{"formula": "NaAgF2", "sg": "P3m1", "xc": "GGA-PBE", "CBM effective mass [m0]": 0.62}
{"formula": "tetragonal perovskite ZrSrO₃", "case": "ε = +1.6% along [001], all other strain components zero", "xc": "GGA-PBE", "CBM effective mass [m0]": 0.70}
{"formula": "La₂MgO₄", "sg": "I4/mmm", "case": "ε_biax = -0.8% in the (001) plane", "xc": "GGA-PBEsol", "CBM effective mass [m0]": 0.53}
{"formula": "PbCaHf2O6", "sg": "P4/mmm", "xc": "r²SCAN", "CBM effective mass [m0]": 0.63}
{"formula": "B₃Sb₂As", "sg": "Imm2", "case": "ε_biax = -0.75% in the (001) plane", "xc": "LDA", "CBM effective mass [m0]": 0.29}
{"formula": "WZrO₅", "sg": "Pmm2", "case": "P = 10 GPa", "xc": "GGA-PBE", "CBM effective mass [m0]": 0.64}
{"formula": "HfGe₂SiO₈", "sg": "C2/m", "xc": "r²SCAN", "CBM effective mass [m0]": 0.37}
{"formula": "ilmenite-type NiMnO₃", "xc": "r²SCAN", "CBM effective mass [m0]": 2.79}
{"formula": "MgCr2O4", "sg": "Cmc21", "xc": "GGA-PBE", "CBM effective mass [m0]": 2.03}
{"formula": "SnGeSi₂O₈", "sg": "Immm", "xc": "GGA-PBEsol", "CBM effective mass [m0]": 0.30}
{"formula": "MgTe₃", "sg": "P4̄2₁m", "xc": "GGA-PBEsol", "CBM effective mass [m0]": 0.16}
{"formula": "GeZnO₂", "sg": "R3̄m", "xc": "GGA-PBEsol", "CBM effective mass [m0]": 0.16}
{"formula": "GaScYN₃", "sg": "P3m1", "case": "ε_biax = +1.5% in the (0001) plane", "xc": "GLLB-SC", "CBM effective mass [m0]": 0.45}
{"formula": "Sn₃N₄", "sg": "I4̄3d", "xc": "LAK", "CBM effective mass [m0]": 0.12}
{"formula": "quartz (SiO₂)", "sg": "P3₂21", "xc": "GGA-PBEsol", "CBM effective mass [m0]": 0.50, "observed": "SiO2 (amorphous): electron mass = 0.5 m_e (film, tunnelling effective mass, thermally grown thin oxide, Fowler-Nordheim tunnelling)"}
{"formula": "Pb3Hf2SnO9", "sg": "Pm", "xc": "GGA-PBEsol", "remark": "doubtful: it relaxed to a cell whose proportions differ from the given one's by over 8%", "CBM effective mass [m0]": 0.35}
{"formula": "YScSi₂O₇", "sg": "C2", "xc": "mBJ", "CBM effective mass [m0]": 3.14}
{"formula": "HfSi₅N₈", "sg": "I4̄", "xc": "r²SCAN", "CBM effective mass [m0]": 0.81}
{"formula": "GaAl₃In₄S₁₂", "sg": "R3", "xc": "GGA-PBE", "CBM effective mass [m0]": 0.12}
{"formula": "Al₂ScN₃", "sg": "Cm", "case": "using the GaAl₂N₃ cell parameters", "xc": "GLLB-SC", "CBM effective mass [m0]": 0.40}
{"formula": "PtHfS₄", "sg": "P2/m", "case": "ε_biax = -0.8% in the (001) plane", "xc": "GGA-PBEsol", "remark": "doubtful: the k-points may have missed a band edge, or a crossing of bands", "CBM effective mass [m0]": 0.39}
{"formula": "TiZr₃O₈", "sg": "Amm2", "xc": "GGA-PBEsol", "remark": "doubtful", "CBM effective mass [m0]": 1.26}
{"formula": "Pt₂Ti₂GeSi", "sg": "R3m", "xc": "PW91", "CBM effective mass [m0]": 0.54}
{"formula": "ZnCd₂MgS₄", "sg": "P3m1", "xc": "GGA-PBEsol", "CBM effective mass [m0]": 0.17}